| Crystal | System | Functional | Remark | IR intensity per cell with the field normal to the surface [km/mol] |
|---|---|---|---|---|
| amorphous SiO2 surface carrying 2.1 × 10¹⁴ OSi(CH3)3/cm² and 2.1 × 10¹⁴ OH/cm² | band of the rock of CH3 bonded to Si (the 3rd highest in wavenumber of 3 such; 4 modes per cell), computational cell 1.5 nm² in area | PBEsol | not checked against measurements; one small patch, and a learned potential made the glass | 1.6 |
| H/Si(001)-(2×1) (fully covered apart from the reacting sites) | band of the Si-Si stretch of SiH3 bonded to Si (mixed with the motion of the slab's own bonds; one mode per cell) at the reacting site after the step SiH3Cl(g) → SiH3* + Cl* (at the two atoms of one dimer (bare Si and bare Si)), computational cell 2.4 nm² in area | r²SCAN+rVV10 | not checked against measurements; the product may have lower forms | 0.0 |
| hydroxylated m-HfO2(-111) surface (OH coverage: 2.3 nm⁻² terminal, 2.3 nm⁻² bridging) | band of the Hf-O stretch of OH bonded to two Hf (mixed with the bend of OH bonded to two Hf; one mode per cell) at the reacting site after the step O-H* + O-Hf(OH)3* → (O)2Hf(OH)2* + H2O (earlier: HfCl4 binds at O-H and loses Cl as HCl, then H2O replaces the grafted group's Cl with OH, releasing HCl (three times)), computational cell 1.3 nm² in area | r²SCAN+rVV10 | not checked against measurements; the product may have lower forms | 36 |
| β-Si3N4(0001) with NH2 and NH coverages of 6.0 and 6.0 nm⁻² | band of the bend of NH bonded to two Si (the lower in wavenumber of 2 such; one mode per cell) at the reacting site after the step N-H* + N-Hf(NH2)3* → (N)2Hf(NH2)2* + NH3 (earlier: HfCl4 binds at N-H and loses Cl as HCl, then NH3 replaces the grafted group's Cl with NH2, releasing HCl (three times)), computational cell 1.5 nm² in area | rev-vdW-DF2 | not checked against measurements; the product may have lower forms; less sure, as it couples to atoms that were held | 3.8 |